| Formula | Symmetry | Case | Method | Remark | Result |
|---|---|---|---|---|---|
| α-quartz SiO2(0001) with 9.7 geminal silanols per nm² | - | ordered monolayer of the silanetriol C4H12O3Si (O-H* + R-Si(OH)3 → O-Si(OH)2R* + H2O, R = butyl), 4.87 molecules per nm², 1 per cell | BEEF-vdW on rev-vdW-DF2 geometries | this kind of calculation missed its lab check; such changes were mostly too negative; the silanes aren't cross-linked; includes a rearrangement of the surface | work function shift ΔΦ on coating (vacuum-level step, excluding band bending) -1.42 eV |
| silicon | - | Mn on a lattice site (Mn_{Si}), charge q = 0, 2S = 3 | PBEsol (partly with r²SCAN force constants) + T-matrix and Boltzmann transport | the same calculation in r2SCAN missed its lab check; leaves out scattering by the defect's spin or reorientation; rough, as its electronic state depends on the k-points; rough, as an atom is too loosely held to be harmonic | kL (300 K, defect conc. 1e17 cm⁻³) 124 W/mK; κL at 300 K with 1 × 10¹⁸ defects/cm³ 106 W/mK; phonon thermal conductivity at 300 K and a defect density of 1 × 10¹⁹ cm⁻³ 70.4 W/mK; κ_latt(300 K) at a defect concentration of 1×10²⁰ cm⁻³ 27.5 W/mK |
| gas-phase reaction ScMe3 + H2O → ScMe2(OH) + CH4 | - | - | r²SCAN-D4//PBE0-D3(BJ) | not checked against measurements; the reactants first form a complex; the barrier from the reactants' complex may be much higher | enthalpy of activation at 298 K (one step, relative to separated reactants) -105.8 kJ mol⁻¹ |
| fragmentation of an isolated SiF(SH) molecule into SiF⁻ and SH upon electron attachment | - | - | B2GP-PLYP-D3(BJ)//ωB97X-D3(BJ) | not checked against measurements | thermochemical onset at 0 K 2.91 eV |
| clean Cu(111) surface | - | reaction Ru(EtCp)2 → C14H17Ru* + H* (by C-H scission; Ru(EtCp)2 = bis(ethylcyclopentadienyl)ruthenium) at a full inhibitor layer of acetic acid (bound by AcOH → C2H3O2* + ½ H2; 6.7 per nm²), less one molecule per cell,, surface cell area 1.48 nm² | rev-vdW-DF2//r²SCAN+rVV10 | not checked against measurements; the inhibitors move aside, over an unknown barrier | E(adsorbed products) − E(separated reactants) 0.95 eV |
| gaseous [CuBr]2 | - | name: copper monobromide dimer | PBE0-D3(BJ)//ωB97X-D3(BJ) | - | IP_vert 8.89 eV |
| Ru | P63/mmc | interstitial Br, under 1 bar each of HBr and H2, if no compound forms | RPBE on rescaled r²SCAN geometries | not checked against measurements; the small cell strains the interstitial, raising its energy | common logarithm of the equilibrium Br-to-host atom ratio in solid solution at 100 °C -138.4; common logarithm of the equilibrium Br-to-host atom ratio in solid solution at 400 °C -79.2; common logarithm of the equilibrium Br-to-host atom ratio in solid solution at 800 °C -51.7 |
| In-Ga-Zn oxide (amorphous, 3:1:1 metal atomic ratio) | - | O atom (neighbours Ga at 1.89 Å (which has 4 O), Zn at 1.91 Å (5 O), In at 2.11 Å (5 O), In at 2.29 Å (5 O)), pristine structure from quench run 4, 1 eV line broadening, absolute energy scale set by the measured peak of ZnO | r²SCAN with half a core hole | such values missed their lab check; a learned potential made the glass | oxygen K-edge photoabsorption onset (defined by σ reaching 0.25 Mb) 532.56 eV; absorption-weighted mean photon energy ⟨E⟩ at the O K edge from 528 to 548 eV 538.83 eV; E_peak of the O K-edge absorption (single peak) 537.2 eV |
| a-InGaZnO4 at a low density of 5.53 g/cm³ | - | O atom (bonded to 3 Ga at 1.80 to 1.95 Å), quenched structure 7, no defects | LAK on r²SCAN geometries | such values missed their lab check; a learned potential made the glass | ¹⁷O quadrupolar coupling constant C_Q 4.32 MHz |
| hydroxylated (0001) surface of wurtzite ZnO with 5.6 bridging OH groups per nm² | - | surface Zn atom (bonded to 3 O, and to O of the adsorbate; 1.4 Å below the adsorbate-free surface's top heavy atom) beside the adsorbed product of the step O-InMe2* + H2O → O-InMe(OH)* + CH4 (earlier: InMe3 binds at O-H and loses Me as CH4), surface coverage 0.92 nm⁻² | PBEsol ΔSCF on r²SCAN+rVV10 geometries | its lab check passed, but had no case like this; the slab has an unscreened polarization field; the slab's own field lowers the top's lines by roughly 0.2 eV against the substrate's; the product may have lower forms | Zn 2p3/2 binding energy shift relative to the substrate peak -0.11 eV |
| *CHOH → *HCO + *H on the Al/Rh-terminated RhAl(110) facet | - | - | r²SCAN+rVV10//rev-vdW-DF2 | the same calculation in rev-vdW-DF2 missed its lab check | transition-state energy relative to the adsorbed reactant 0.38 eV |
| InGaZnO4 (R3m) containing 1.4×10²¹ cm⁻³ of H_O defects (2.78% of O sites) | - | crystal with Ga and Zn in separate layers, periodic array of neutral dopants, site beside 1 Ga and 3 Zn, at the undoped r2SCAN lattice, site symmetry m, no spin-orbit coupling | HSE06 on r²SCAN geometries | this method missed its lab check | ΔEBM (pristine host, rigid-band model, equal electron density) 1.341 eV; optical effective mass of the undoped host in the rigid-band approximation at the same electron concentration 0.455 mₑ; unscreened plasma energy of the undoped host in the rigid-band approximation at the same electron concentration 2.03 eV |
| gas-phase reaction LaMe3 + NH3 → LaMe2(NH2) + CH4 | - | - | transition-state theory on ωB97M(2)//PBE0-D3(BJ) | not checked against measurements; the reactants first form a complex; the barrier from the reactants' complex may be much higher | log10 of the rate per molecule in s⁻¹ at a co-reactant partial pressure of 100 Pa and 200 °C 7.0; log10 of the rate per molecule in s⁻¹ at a co-reactant partial pressure of 100 Pa and 300 °C 6.2; log10 of the rate per molecule in s⁻¹ at a co-reactant partial pressure of 100 Pa and 400 °C 5.7 |
| polar orthorhombic (Pca21) HfO2 with Sm on 18.8% of the cation sites and compensating vacancies on 4.69% of the O sites | - | zero external stress, one Hf26Sm6O61 SQS supercell, one domain, index 1 for the long axis and 3 for the polar axis, pointing along P relative to fluorite | r²SCAN+rVV10 | not checked against measurements; the polar phase is strongly distorted | d33 piezoelectric coefficient -1.7 pm/V; d31 piezoelectric coefficient -0.6 pm/V; d32 piezoelectric coefficient -0.8 pm/V; d15 piezoelectric coefficient 2.5 pm/V; d24 piezoelectric coefficient 7.1 pm/V; film piezoelectric modulus d33,f under substrate clamping, along c -1.91 pm/V |
| amorphous Si3N4 with NH2 and NH surface densities of 4.3 and 4.3 nm⁻², respectively | - | Cl atom (bonded to Si; accepting an H bond from N; Cl-Si 2.21 Å) of intact adsorbed SiHCl3, surface coverage 0.86 nm⁻² | PBEsol ΔSCF on r²SCAN+rVV10 geometries | not checked against measurements; one small patch, and a learned potential made the glass; the surface is metastable, as it has a lower form | ΔEB(Cl 2p3/2) relative to Si-bonded Cl in SiHCl3 gas -3.80 eV |
| reaction Rh(CO)* → Rh* + CO* on Rh(111) precovered with 9.9 AlCl per nm² | - | supercell area of 1.01 nm² | r²SCAN+rVV10//rev-vdW-DF2 | this method puts whole depositions too far uphill; the surface itself rearranges; the layer rearranges into a higher form than its reference, and a lower one may exist; an adsorbed state may be short-lived; the slab's lower magnetic state isn't used | ΔE_rxn (species adsorbed separately) 0.24 eV |
| amorphous In-Ga-Zn oxide (In:Ga:Zn = 1:4:1) | - | O atom (bonded to 3 Ga; 3.87 Å from the defect) at interstitial H (charge -1; as H on metal; nearest metals Ga at 1.6 Å, Ga at 1.7 Å, Ga at 2.9 Å, Ga at 3.1 Å and Ga at 3.2 Å) | DFT-r2SCAN | not checked against measurements; a learned potential made the glass; usually not the lowest form at this charge; without the cell's charged background, about 0.2 eV higher per unit of positive charge; with the core hole its sign may differ | initial-state oxygen 1s core-electron binding energy minus its mean value in the film without defects -0.22 eV; O 1s binding energy shift in the initial-state approximation, relative to the same atom without the defect 0.00 eV |
| scission of surface-bound CCHNC into surface-bound CHC and CN on the Co/Si termination of CoSi(100) | - | - | harmonic transition-state theory on optB88-vdW//rev-vdW-DF2 | the same calculation in rev-vdW-DF2 missed its lab check on barriers | log10(kf/s⁻¹) at 200 °C 4.7; log10(kf/s⁻¹) at 300 °C 6.3; log10(kf/s⁻¹) at 400 °C 7.4; log10(k_rev/s⁻¹) at 300 °C, per site at unit coverages 7.4 |
| 8-formula-unit SrTiO3 perovskite supercell with 4 Ca substituted for Sr | - | (001)-oriented film, +2% biaxial epitaxial strain, one SQS supercell, Pm symmetry, apc ≤ bpc | PBEsol on r²SCAN+rVV10 geometries | this method missed its lab check; for one orientation of the dopants | ε∞ along a 5.35; ε^∞_bb 5.65; ε∞ (E ∥ c) 5.92 |
| gallium zinc oxide (amorphous, 1 Ga per 2 Zn) | - | O atom (bonded to 1 Ga and 3 Zn; 3.58 Å from the defect) at an O vacancy holding one H (charge +1; as H on metal; the missing O was bonded to 4 Zn; nearest metals Zn at 1.8 Å, Zn at 2.0 Å, Zn at 2.5 Å, Zn at 3.0 Å and Ga at 3.0 Å) | LAK on r²SCAN geometries | such values missed their lab check; a learned potential made the glass | ¹⁷O quadrupolar coupling constant C_Q -2.91 MHz |
| H-terminated Ge(111) | - | reaction GeH2(g) + H* → GeH3* (insertion in a surface bond) at a surface Ge atom, 1.25 nm² supercell | ωB97M-V//r²SCAN+rVV10 | not checked against measurements | precursor-state adsorption energy before reaction (negative = bound) -0.60 eV; product energy referenced to the separated reactants -2.15 eV |
| ZrO2 with the monoclinic P21/c structure and 6.25% cationic substitution by Ti | - | εxx = εyy = -1% referred to the polar phase's (001) plane, this phase's own lowest-energy orientation, one SQS realization, Zr30Ti2O64 | DFT-PBEsol | not checked against measurements | relative energy with respect to the ferroelectric Pca2_1 film -47.9 meV per formula unit |
| gas-phase dissociation RhMeF2 → RhF2 + CH3 | - | - | ωB97M-V//ωB97X-D3(BJ) | not checked against measurements | bond dissociation energy D_0 1.73 eV |
| zinc-blende silicon carbide | - | Pt dopant on a Si site (Pt_{Si}) | r²SCAN with HSE06 band edges | - | most positive thermodynamically stable charge state 2 e; lower limit of the stable charge states -1 e |
| bare Ir(111) | - | Cl atom (bonded to Mo, and to Ir of the surface; Cl-Mo 2.41 Å, Cl-surface Ir 2.39 Å; one of 2 alike) of intact adsorbed MoCl5, coverage 0.98 per nm² | r²SCAN+rVV10 | may be in another magnetic state | z − z(top heavy atom of the adsorbate-free surface) 2.5 Å |
| reaction MoCl4* + Si* → MoCl3* + SiCl* on Si-terminated hexagonal MoSi2(10-11) | - | - | harmonic transition-state theory on RPBE//rev-vdW-DF2 | the surface itself rearranges | base-10 logarithm of the per-site forward rate constant in s⁻¹ at 200 °C and unit coverages 6.6; base-10 logarithm of the per-site forward rate constant in s⁻¹ at 300 °C and unit coverages 7.7; base-10 logarithm of the per-site forward rate constant in s⁻¹ at 400 °C and unit coverages 8.4; log10(k_rev/s⁻¹) at 300 °C, per site at unit coverages 0.1 |
| HfO2/SiO2 on Si0.75Ge0.25(001) pseudomorphically strained to Si | - | Si atom (bonded to 4 Si at 2.36 to 2.37 Å; 7.3 Å into the Si0.75Ge0.25 from the Si0.75Ge0.25/SiO2 interface at the channel's lower face) in a stack | r²SCAN ΔSCF on HSE06 geometries | atoms' shifts narrowly missed their lab check; one small model of the interface; the alloy is an ordered stand-in; the frozen core made Si's shifts 12% too large in test molecules | core-level shift (CLS) of Si 2p from its mean binding energy at interior sites of the Si0.75Ge0.25 0.03 eV |
| interstitially incorporated H close to where the SiO2 film meets the Si(001) substrate in model 2 | - | 0.1 Å into Si, measured from interface 2, 2 Si bonds (q = +1), 1 Si bonds (q = -1) | HISS | one site in one model; one charge is only metastable; the same calculation in HSE06 missed its lab check | Fermi energy relative to the Si VBM at which charge states 0 and -1 are equally stable 1.53 eV |
| gas-phase reaction Ge(hfac)2 + H2O → Ge(OH)(hfac) + Hhfac | - | hfac: hexafluoroacetylacetonato | ωB97M(2)//PBE0-D3(BJ) | not checked against measurements; the saddle lies below the separated products; the reactants first form a complex; the barrier from the reactants' complex may be much higher | enthalpy of activation at 298 K (one step, relative to separated reactants) 1.6 kJ mol⁻¹ |
| gas-phase dissociative electron attachment e⁻ + SiMeF2 → SiF2 + CH3⁻ | - | - | ωB97M-V//ωB97X-D3(BJ) | not checked against measurements | thermochemical onset at 0 K 1.58 eV |
| clean W(110) surface | - | Mo(C6H6)2 adsorbed on a full inhibitor layer of bis(dimethylamino)dimethylsilane (bound by SiMe2(NMe2)2 → SiC4H12N* + C2H6N*; 1.3 per nm²), surface cell area 1.48 nm² | r²SCAN+rVV10 | - | min. d(H···H) between adsorbate and inhibitor 2.14 Å; elevation of the precursor's Mo above the highest non-hydrogen atom of the undisturbed layer 2.9 Å; net QTAIM (Bader) charge of the adsorbed species 0.04 e |
| antipolar Pbca-ZrO2 with 3.12% of the host cations replaced by strontium and 1.56% of the oxygen sites left vacant to compensate | - | εxx = εyy = 0% referred to the polar phase's (111) plane, this phase's own lowest-energy orientation, one SQS realization, Zr31SrO63 | HSE06 on r²SCAN+rVV10 geometries | not checked against measurements | ΔE_HOMO relative to the polar Pca2_1 film, aligned at the anions -0.10 eV; conduction-band offset relative to the polar Pca21 film (anion-aligned) 0.18 eV |